HSE gives tetragonal InGa$_{2}$AlSb$_{4}$ (#82) a calculated bandgap energy of 0.9 eV. HSE predicts that tetragonal Ba$_{2}$CaRuO$_{6}$ (#87) (remark: not the ground state) has a heat of formation of -2.2 eV per atom. HISS gives orthorhombic Ba$_{2}$MgInZn$_{2}$Ga$_{4}$ (#21) an electronic DOS in a window of about ±0.4 eV centered on the Fermi energy of 0.321 states/eV per atom, a highest Γ-point phonon frequency of the simulation cell of 237.4 1/cm and an energy relative to the composition-weighted average of BaMgZnGa$_{2}$ and BaInZnGa$_{2}$ in their I-4m2 forms of -12.38 meV per atom. r²SCAN gives tetragonal KAg$_{2}$PTe$_{4}$ (#121) a heat of formation of -0.3 eV per atom.